DFT results

Calculations on AgOF (P-1) with DFT-HSE06 (remark: or more, without spin-orbit coupling) yield a HSE06 hole effective mass along the heaviest direction of 50 m0.
Calculations on Nb<sub>2</sub>AsS<sub>10</sub> (P2<sub>1</sub>2<sub>1</sub>2, no. 18) with DFT-HSE06 (remark: or more) yield a HSE06 hole effective mass along the heaviest direction of 50 m0.
With DFT-HSE06, we obtain for Zn<sub>5</sub>Te<sub>4</sub>S (P3m1, no. 156) (remark: or more) a HSE06 hole effective mass along the heaviest direction of 50 m0.